Computed values

## tetragonal Nb₄TaC₄ (space group I4/m)
r2SCAN results
plasma energy in r2SCAN: 4.01 eV
resistivity at 300 K of a square wire 8 nm wide in r2SCAN: 43.9 μΩ cm
phonon-limited resistivity at 77 K by Ziman's formula in r2SCAN: 3.55 μΩ cm
Drude lifetime of the electrons at 300 K in r2SCAN: 8.6 fs
rise of the phonon-limited resistivity with temperature at 300 K in r2SCAN: 0.442 % per K
ratio of the highest to the lowest resistivity by direction in r2SCAN: 1.27

## monoclinic Y₈As₃S₄ (space group C2/m)
r2SCAN results
plasma energy in r2SCAN: 2.83 eV
resistivity at 300 K of a square wire 8 nm wide in r2SCAN: 72.8 μΩ cm
phonon-limited resistivity at 77 K by Ziman's formula in r2SCAN: 6.63 μΩ cm
Drude lifetime of the electrons at 300 K in r2SCAN: 13.5 fs
rise of the phonon-limited resistivity with temperature at 300 K: 0.367 % per K
ratio of the highest to the lowest resistivity by direction in r2SCAN: 1.08

## monoclinic Sc₅SiTe₅ (space group C2/m)
the bands' velocities (r2SCAN, with PBEsol's spin-orbit correction) results
plasma energy in r2SCAN: 2.51 eV

## orthorhombic Mo₁₃W₃ (space group Amm2)
r2SCAN results
plasma energy in r2SCAN: 7.50 eV
resistivity at 300 K of a square wire 8 nm wide in r2SCAN: 16.9 μΩ cm
phonon-limited resistivity at 77 K by Ziman's formula in r2SCAN: 0.80 μΩ cm
Drude lifetime of the electrons at 300 K in r2SCAN: 11.9 fs
rise of the phonon-limited resistivity with temperature at 300 K in r2SCAN: 0.380 % per K
ratio of the highest to the lowest resistivity by direction in r2SCAN: 1.01

## tetragonal MoW (space group P4/nmm)
r2SCAN results
plasma energy in r2SCAN: 7.36 eV
resistivity at 300 K of a square wire 8 nm wide in r2SCAN: 18.2 μΩ cm
phonon-limited resistivity at 77 K by Ziman's formula in r2SCAN: 0.71 μΩ cm
Drude lifetime of the electrons at 300 K in r2SCAN: 14.7 fs
rise of the phonon-limited resistivity with temperature at 300 K in r2SCAN: 0.377 % per K
ratio of the highest to the lowest resistivity by direction in r2SCAN: 1.00

## trigonal Na₂K (space group P3̄m1)
r2SCAN results
plasma energy in r2SCAN: 4.57 eV
phonon-limited resistivity at 77 K by Ziman's formula: 2.50 μΩ cm
Drude lifetime of the electrons at 300 K in r2SCAN: 21.1 fs
rise of the phonon-limited resistivity with temperature at 300 K in r2SCAN: 0.340 % per K
ratio of the highest to the lowest resistivity by direction in r2SCAN: 1.10
phonon-limited resistivity at 300 K along the best direction in r2SCAN: 10.41 μΩ cm

## Ti₃AlN₂ MAX phase
r2SCAN results
plasma energy in r2SCAN: 2.72 eV
resistivity at 300 K of a square wire 8 nm wide in r2SCAN: 78.8 μΩ cm
phonon-limited resistivity at 77 K by Ziman's formula in r2SCAN: 3.69 μΩ cm
Drude lifetime of the electrons at 300 K in r2SCAN: 10.2 fs
rise of the phonon-limited resistivity with temperature at 300 K: 0.474 % per K
ratio of the highest to the lowest resistivity by direction in r2SCAN: 1.19

## Mg3Au2Hg (space group P4/mmm)
r2SCAN results
plasma energy in r2SCAN: 8.64 eV
resistivity at 300 K of a square wire 8 nm wide in r2SCAN: 14.6 μΩ cm
phonon-limited resistivity at 77 K by Ziman's formula in r2SCAN: 1.60 μΩ cm
Drude lifetime of the electrons at 300 K in r2SCAN: 9.1 fs
rise of the phonon-limited resistivity with temperature at 300 K in r2SCAN: 0.343 % per K
ratio of the highest to the lowest resistivity by direction: 1.10

## Sc6Ir2O (space group P21/c)
r2SCAN results
plasma energy in r2SCAN: 1.71 eV
resistivity at 300 K of a square wire 8 nm wide in r2SCAN: 230.1 μΩ cm
phonon-limited resistivity at 77 K by Ziman's formula in r2SCAN: 41.21 μΩ cm
Drude lifetime of the electrons at 300 K in r2SCAN: 7.4 fs
rise of the phonon-limited resistivity with temperature at 300 K: 0.357 % per K
ratio of the highest to the lowest resistivity by direction in r2SCAN: 1.46

## TaV5C4 (space group C2/m)
r2SCAN results
plasma energy in r2SCAN: 2.70 eV
resistivity at 300 K of a square wire 8 nm wide in r2SCAN: 68.1 μΩ cm
phonon-limited resistivity at 77 K by Ziman's formula in r2SCAN: 5.14 μΩ cm
Drude lifetime of the electrons at 300 K: 12.6 fs
rise of the phonon-limited resistivity with temperature at 300 K in r2SCAN: 0.428 % per K
ratio of the highest to the lowest resistivity by direction in r2SCAN: 1.71

## Hf2CuGe4 (space group Cmcm)
r2SCAN results
plasma energy in r2SCAN: 3.75 eV
resistivity at 300 K of a square wire 8 nm wide in r2SCAN: 38.8 μΩ cm
phonon-limited resistivity at 77 K by Ziman's formula in r2SCAN: 3.92 μΩ cm
Drude lifetime of the electrons at 300 K in r2SCAN: 13.3 fs
rise of the phonon-limited resistivity with temperature at 300 K in r2SCAN: 0.364 % per K
ratio of the highest to the lowest resistivity by direction in r2SCAN: 3.45

## orthorhombic NbZrB₃ (space group Cmcm)
r2SCAN results
plasma energy in r2SCAN: 4.12 eV
resistivity at 300 K of a square wire 8 nm wide in r2SCAN: 28.5 μΩ cm
phonon-limited resistivity at 77 K by Ziman's formula in r2SCAN: 0.59 μΩ cm
Drude lifetime of the electrons at 300 K in r2SCAN: 29.2 fs
rise of the phonon-limited resistivity with temperature at 300 K in r2SCAN: 0.485 % per K
ratio of the highest to the lowest resistivity by direction in r2SCAN: 1.37

## tetragonal Sc₂BC₂ (space group I4/mmm)
r2SCAN results
plasma energy in r2SCAN: 3.86 eV
phonon-limited resistivity at 77 K by Ziman's formula in r2SCAN: 0.92 μΩ cm
Drude lifetime of the electrons at 300 K in r2SCAN: 16.1 fs
rise of the phonon-limited resistivity with temperature at 300 K: 0.493 % per K
ratio of the highest to the lowest resistivity by direction in r2SCAN: 2.47
phonon-limited resistivity at 300 K along the best direction in r2SCAN: 12.26 μΩ cm

## HfGe (space group Pnma)
the bands' velocities (r2SCAN, with PBEsol's spin-orbit correction) results
plasma energy in r2SCAN: 1.85 eV

## monoclinic Sc₆N₅ (space group C2/m)
r2SCAN results
plasma energy in r2SCAN: 3.03 eV
resistivity at 300 K of a square wire 8 nm wide in r2SCAN: 44.3 μΩ cm
phonon-limited resistivity at 77 K by Ziman's formula in r2SCAN: 0.55 μΩ cm
Drude lifetime of the electrons at 300 K in r2SCAN: 27.8 fs
rise of the phonon-limited resistivity with temperature at 300 K: 0.520 % per K
ratio of the highest to the lowest resistivity by direction in r2SCAN: 1.30

## orthorhombic ZnNd₃O (space group Cmcm)
r2SCAN results
plasma energy in r2SCAN: 2.76 eV
resistivity at 300 K of a square wire 8 nm wide in r2SCAN: 98.5 μΩ cm
phonon-limited resistivity at 77 K by Ziman's formula in r2SCAN: 18.23 μΩ cm
Drude lifetime of the electrons at 300 K in r2SCAN: 7.0 fs
rise of the phonon-limited resistivity with temperature at 300 K: 0.349 % per K
ratio of the highest to the lowest resistivity by direction in r2SCAN: 1.20